DFT results

According to DFT-PBE, Cd3ZnTe2Se2 (space group Cmm2) has an energy relative to the composition-weighted average of Cd₃ZnTe₄ and Cd₃ZnSe₄ in their P-43m forms of 15.45 meV per atom and a harmonic mean of the directional hole effective masses of 0.151 m_0.